orthorhombic trigallium heptachloride in Pna21
functional: r²SCAN+rVV10
∂E_g/∂p: -69.2 meV/GPa
calculated slope of E_g versus the natural logarithm of volume: 0.81 eV
calculated volume deformation potential of the minimum direct band gap: 0.74 eV
bulk modulus (K): 11.7 GPa